First-principles data

Rh monomer at an A step (square microfacet) on Cu(111) by r²SCAN+rVV10 (remark: the adatom is metastable, as it's lower once it enters or rearranges the surface) -> nearest-neighbor Cu distance at the step foot 2.44 Å, Bader charge at the foot of the step -0.29 e, magnitude of the Hirshfeld spin moment at the step's foot 0.00 Bohr magnetons